Calculated properties

When the aqueous cleavage of the Ge-H bond of Ge(GeH3)2F-H (a cluster model of germanium) by HF2⁻ (3 further explicit waters, etchant at 1 mol/L, associative path) is calculated with r2SCAN-D4/SMD//B3LYP-D4 (remark: this method missed its lab check; ωB97M-V's barriers for Ge and SiGe are far above those from measured etch rates), the activation free energy at 25 °C (largest rise from the reactants or any earlier minimum) is 100.1 kJ/mol and the lg(k/s⁻¹) per bond from Eyring theory at 25 °C and c(etchant) = 1 mol/L is -4.7. We ran PBE0-D3(BJ)/SMD//B3LYP-D4 on the GeH(SiH₃)(OH)-SiH₃ + CH3C(O)OOH reaction in water (Ge-Si bond oxidation, cluster model of SiGe) (concerted oxidation pathway, an alternative to the lowest one located, 3 additional explicit waters, etchant concentration 1 mol/L) (remark: this method missed its lab check; ωB97M-V's barriers for Ge and SiGe are far above those from measured etch rates) and found that its activation free energy at 25 °C (largest rise from the reactants or any earlier minimum) is 74.2 kJ/mol. We ran ωB97M-V/C-PCM//B3LYP-D4 on the aqueous cleavage of the Si-Sn bond of SiH2(OH)-SnH3 (a cluster model of SiGeSn) by OH⁻ (3 further explicit waters, etchant at 1 mol/L, an alternative to the lowest path found, direct path with no adduct) (remark: this method missed its lab check) and found that its activation free energy at 25 °C (largest rise from the reactants or any earlier minimum) is 51.8 kJ/mol. When the aqueous cleavage of the Hf-O bond of HfF3-OSi(OH)3 (a cluster model of a silicate of Hf) by acid hydrolysis with H3O⁺ (with 3 extra water molecules treated explicitly, 1 mol L⁻¹ etchant, via hydrolysis) is calculated with ωB97M-V/SMD//B3LYP-D4 (remark: this method missed its lab check; the metal has fewer neighbors than in many solids, so may react far more easily than its film; the metal may hold too few waters; ωB97M-V's barriers on metals are below measured ones; forms with a further bridge, which can be much lower, were left out), the activation free energy at 25 °C (largest rise from the reactants or any earlier minimum) is 28.2 kJ/mol and the lg(k/s⁻¹) per bond from Eyring theory at 25 °C and c(etchant) = 1 mol/L is 7.8.